Simulation summary

Within DD-RSH-CAM, chalcostibite copper antimony disulfide is found to have a theoretical band gap of 1.71 eV. When it is measured, the band gap is 1.5 eV. Within HSE06, tetragonal InGaAlBSb<sub>4</sub> (I-4, #82) is found to have a theoretical band gap of 0.98 eV. zinc-blende cadmium selenide was studied in M08-HX, where its theoretical band gap equals 3.75 eV. When it is measured, the band gap is 1.7 eV (zincblende, 300 K). Al3GaSi2O10 (Pnn2) was studied in HSE06, where its theoretical band gap equals 6.41 eV. Mo2PtRh (Cmmm) was studied in HSE06, where its theoretical band gap equals 0.00 eV. Within MGGAC, tetragonal TaRh<sub>2</sub>Al (P4/mmm, #123) is found to have a theoretical band gap of 0.00 eV. BaAl2Sn3 (P6/mmm) was studied in HSE06, where its theoretical band gap equals 0.00 eV. tetragonal MgAl<sub>2</sub>Te<sub>4</sub> (I-4, #82) was studied in HSE06, where its theoretical band gap equals 2.99 eV. cubic ZrRuFeSn (F-43m, #216) was studied in HSE06, where its theoretical band gap equals 1.27 eV. trigonal CaYNi<sub>2</sub>As<sub>2</sub> (P-3m1, #164) was studied in r2SCAN, where its theoretical band gap equals 0.00 eV. cubic Ba<sub>2</sub>GaTaO<sub>6</sub> (Fm-3m, #225) was studied in r2SCAN0+SOC, where its theoretical band gap equals 6.52 eV. Within r2SCAN, hexagonal Sn<sub>2</sub>Te (P6<sub>3</sub>/mmc, #194) is found to have a theoretical band gap of 0.00 eV.